| Formula | Space group | Theory | Remark | E_f [eV per atom] | measured |
|---|---|---|---|---|---|
| rhombohedral Ir4S3Sb4Te | #146 | PBEsol | - | -0.47 | - |
| ferric vanadate-IV | - | PBEsol | not the ground state | -1.86 | FeVO4 (P-1): formation enthalpy -277.72 kcal/mol (298 K) |
| orthorhombic Rh5SiTi2 | #55 | SevenNet-l3i5 (machine-learned potential) | - | -0.86 | - |
| orthorhombic AuFrSe | #63 | HSE06 | - | -0.81 | - |
| melilite-type Ge2OS6Sr2Zn | - | HSE06 | - | -1.39 | - |
| tetragonal H4Na2Pd | #139 | PBEsol | - | -0.28 | - |
| tetragonal Ag4AuBa5 | #123 | mBEEF | doubtful: it includes the strain energy of another functional's geometry | -0.41 | - |
| triclinic Cu8PbPt6Sn | #2 | SevenNet-l3i5 (machine-learned potential) | - | -0.11 | - |
| orthorhombic Hf4N | #65 | PET-OMAD-S (machine-learned potential) | - | -0.79 | - |
| monoclinic Al5Co6Ga3 | #6 | HSE06 | doubtful: it includes the strain energy of another functional's geometry | -0.20 | - |
| tetragonal I5KRb4 | #139 | MACE-MPA-0 (machine-learned potential) | - | -1.63 | - |
| monoclinic Ag6CsNa4P4Rb | #10 | r2SCAN | - | -0.36 | - |
| tetragonal Cd2Pb6SSe6Te | #107 | PBEsol | - | -0.46 | - |
| orthorhombic Cu4GeLa2P2Sb | #24 | r2SCAN | - | -0.71 | - |
| Sc5ZrN6 | C2/m | HSE06 | doubtful: it includes the strain energy of another functional's geometry | -2.09 | - |
| tetragonal Cr4VW3 | #123 | SevenNet-l3i5 (machine-learned potential) | - | -0.06 | - |
| monoclinic AlCo2CrY2 | #12 | r2SCAN | doubtful: it includes the strain energy of another functional's geometry | -0.07 | - |
| AuPO4 | C2/c | r2SCAN | - | -1.48 | - |
| TiPd | P4/mmm | HSE06 | doubtful: it includes the strain energy of another functional's geometry | -0.55 | - |
| CuAgAl2STe3 | P1 | PBEsol | - | -0.39 | - |
| tetragonal gadolinium ditelluride | #129 | HSE06 | doubtful: it includes the strain energy of another functional's geometry | -1.35 | - |
| Mg2Hg3Zn2Te7 | Cm | r²SCAN+D3(BJ)-ATM+SOC | - | -0.52 | - |
| cubic As4Ba8SSe | #216 | PBEsol+D3(BJ) | - | -1.33 | - |
| monoclinic BaO4Ru | #14 | r²SCAN+rVV10 | - | -1.83 | - |
| triclinic Cd4S3Se2Zn | #1 | HSE06 | - | -0.77 | - |
| triclinic Al2GaInP2Sb2 | #1 | HSE06 | doubtful: it includes the strain energy of another functional's geometry | -0.37 | - |
| MgNb2Ir3 | P4/mmm | OFR2 | doubtful: it includes the strain energy of another functional's geometry | -0.51 | - |
| tetragonal LaO6SnTi | #82 | SCAN | doubtful: it includes the strain energy of another functional's geometry | -2.65 | - |
| trigonal Cr6Ge3NbSn3 | #156 | MACE-MPA-0 (machine-learned potential) | - | 0.13 | - |
| monoclinic B2La4O5 | #12 | SevenNet-l3i5 (machine-learned potential) | - | -2.49 | - |
| tetragonal BrK3O | #127 | LDA | doubtful: it includes the strain energy of another functional's geometry | -1.56 | - |
| tetragonal cesium copper tribromide | #139 | PBEsol | - | -1.08 | - |